We ran r2SCAN with HSE06 band edges on the Cu vacancy in stannite CZTSe (in the growth that favours it most) and found that its ΔH$_{f}$ (E$_{F}$ = E$_{VBM}$ + E$_{g}$/2) is 0.42 eV.
When the H vacancy in H$_{7}$LiMg$_{2}$Ru (space group P6$_{3}$/mmc) (site 2c at 1/3 2/3 0.25) is calculated with r2SCAN with HSE06 band edges (remark: further charges may be stable), the no. of unpaired electrons for defect charge +1 is 0.00, the no. of unpaired electrons for defect charge 0 is 1 and the no. of unpaired electrons for defect charge -1 is 0.00.
We ran DFT-HSE06 on P$_{2}$S$_{6}$Sn (space group R3) and found that its calculated monolayer bandgap E$_{g}$ is 2.34 eV.
When the (001) surface of RhAsS (space group Pca21) (ending in S over Rh, from the bulk band edges) is calculated with DFT-r2SCAN, the E$_{vac}$ − E$_{CBM}$ is 4.32 eV.
We ran DFT-r2SCAN on a defect pair of the Fe interstitial and a substitutional Ga dopant in diamond cubic silicon (space group Fd$\bar{3}$m) and found that its binding energy of the complex ($\mathrm{Ga_{Si}}^{-1}$ + $\mathrm{Fe_{i}}^{+1}$ -> ($\mathrm{Ga_{Si}}$-$\mathrm{Fe_{i}}$)$^{0}$, > 0 is attractive) is 0.57 eV.
We ran r2SCAN on a learned potential's paths on $\mathrm{Ca_{i}}$ migration in CaSiZn (space group P6$_{3}$/mmc) (path: the easiest that leads in all three directions) and found that its E$_{m}$ (3D) is 2.25 eV.
When antisite Zn on the Cd sublattice in ordered Cd$_{0.5}$Zn$_{0.5}$Se (space group P3m1) (in the growth that favours it most) is calculated with r2SCAN+rVV10 with HSE06 band edges, the ΔH$_{f}$ (E$_{F}$ = E$_{VBM}$ + E$_{g}$/2) is -0.10 eV.
We ran r2SCAN+rVV10 with HSE06 band edges on Fe on Sn's site in chalcopyrite MgSnAs2 (space group I-42d) (in the growth that favours it most) and found that its E$_{form}$ at the VBM (q = 0) is 1.97 eV, its E$_{form}$ at the VBM (q = -1) is 2.22 eV and its E$_{form}$ at the VBM (q = -2) is 3.65 eV.
When the (11$\bar{1}$) AgGaSeTe surface (space group Cc) (outermost layer Te, subsurface Ga, from the bulk band edges) is calculated with r2SCAN+rVV10, the E$_{vac}$ − E$_{CBM}$ is 4.48 eV.
We ran DFT-r2SCAN on the (001) CoGa$_{5}$Sm surface (space group P4/mmm) (outermost layer 2 Ga, subsurface Co and, on the other side, outermost layer SmGa, subsurface 2 Ga) and found that its mean surface energy γ is 1.09 J m-2 and its directionally averaged mean tensile surface stress f is 1.8 N/m.
We ran DFT-r2SCAN on the (111) MgCu2-type erbium dialuminide surface (outermost layer Er, subsurface Al and, on the other side, outermost layer 3 Al, subsurface Er) and found that its mean surface energy γ is 1.43 J m-2 and its directionally averaged mean tensile surface stress f is 1.3 N/m.
We ran DFT-r2SCAN on the (100) PtSc$_{3}$Si$_{3}$ surface (space group Pnma) (outermost layer Sc, subsurface PtSi) and found that its surface energy per unit area is 1.72 J m-2.